Computed values

crystal & system & theory & remark & common logarithm of the reaction frequency per free site in s⁻¹ at 25 °C, gas supplied at 1 Torr & common logarithm of the reaction frequency per free site in s⁻¹ at 250 °C, gas supplied at 1 Torr & common logarithm of the reaction frequency per free site in s⁻¹ at 600 °C, gas supplied at 1 Torr & log10 of the rate constant (s⁻¹) from the adsorbed state at 25 °C & log10 of the rate constant (s⁻¹) from the adsorbed state at 250 °C & log10 of the rate constant (s⁻¹) from the adsorbed state at 600 °C \\
\hline
amorphous SiO2 with 4.1 OH per nm² & etch step (*O)2SiF2 + HCl(g) → (*O)SiClF2 + *OH (HCl breaking the Si-O back bond; once the site has reacted with 1 HF), at a site where one Si atom starts bonded to F at 1.57, F at 1.57, O at 1.61, O at 1.61 Å, 1.45 nm² cell & transition-state theory on rev-vdW-DF2//r2SCAN+rVV10 & r2SCAN+rVV10 missed its lab check on barriers; one patch of a glass that a learned potential made; one site of one small amorphous model; the surface is metastable, as it has a lower form & -14.4 & -7.5 & -3.8 & -11.8 & -1.7 & 3.7 \\
(2×1) Si(100) with F on every dimer atom, one each & etch step (*Si)SiF3 + HF(g) → *SiH + SiF4(g) (HF breaking the last Si-Si back bond; once the site has reacted with 2 F2; Ge in place of one of the site's Si neighbours), 1.18 nm² cell & transition-state theory on r2SCAN+rVV10 & this method missed its lab check on barriers & -14.7 & -7.5 & -3.6 & -10.2 & -1.1 & 3.8 \\